C15H14F3N3O3 (P-1) by r²SCAN+rVV10 shifted to the HSE06 gap -> refractive index at 589 nm at 14° to the c axis 1.51, index of refraction at 5° to the a-axis for a wavelength of 589 nm 1.69, n(589 nm) at 30° from the b axis 1.81
RaPd(IO3)4 (P1) by r²SCAN -> cell volume per atom 17.4 A^3/atom
Ca5Y3Se8 (R-3m) by r²SCAN+rVV10 -> Bader volume averaged over Ca sites 13.6 Å^3, Bader volume averaged over Y sites 16.1 Å^3, Bader volume averaged over Se sites 34.8 Å^3
MgV6Ge6 (P6/mmm) by r²SCAN -> elastic tensor component C11 278 GPa, elastic tensor component C12 95.7 GPa, elastic tensor component C13 73.0 GPa, elastic tensor component C33 262 GPa, elastic tensor component C44 79.2 GPa
Pd5Cu2Si (Pbam) by r²SCAN -> bulk resistivity times mean free path along the axis where the product is largest 19.4 ×10⁻¹⁶ Ω m²
CeIr3Si2 (Imma) by r²SCAN -> average Bader charge of Ce 1.65 e, average Bader charge of Ir -1.27 e, average Bader charge of Si 1.08 e
LaRuIn5 (P4/mmm) by r²SCAN (remark: metallic, and in good metals electrons carry most of the heat) -> electronic thermal conductivity κ_e at 300 K estimated using the Wiedemann-Franz law 38 W m-1 K-1, B/G 1.70, longitudinal wave speed c_L 4.06 km/s, transverse speed of sound 2.33 km/s, mean sound velocity v_m 2.59 km/s, Θ_D 266 K, theoretical minimum κ_L 0.58 W m-1 K-1
PdAuTe4 (C2/m) by r²SCAN+rVV10 -> closest Pd–Te contact distance 2.69 Å, closest Au–Te contact distance 2.72 Å